First-principles data

Compound  Case  Method  Atomic p spin population ρp (PAW sphere) [electrons]
baddeleyite-type HfO₂  Nb–La defect pair (Nb_Hf–La_Hf), charge +2, spin 1, about C1 symmetry, nucleus: O with 1 O at 2.09 Å and 4 Hf at 2.20 to 2.51 Å, 8.06 Å from the atom with the most spin  HSE06 hybrid DFT  0.414